α-Sr$_{2}$CrO$_{4}$(001) surface (space group I4/mmm, no. 139), 19.1 Å thick film; DFT (r2SCAN); E$_{vac}$ − E$_{F}$: 3.2 eV